{"formula": "2×1-reconstructed Si0.5Ge0.5(100) surface, one H per dimer atom", "case": "etch step (*Ge)2GeF2 + HF(g) → (*Ge)GeF3 + *GeH (HF breaking the Ge-Ge back bond; once the site has reacted with 1 HF), in-plane supercell area: 1.22 nm2", "xc": "r2SCAN+rVV10", "remark": "not checked against measurements; one random arrangement of the alloy", "adsorption energy E_ads prior to reaction, with negative values for exothermic adsorption [eV]": -0.47, "reaction energy from the separated reactants to the product [eV]": -0.16}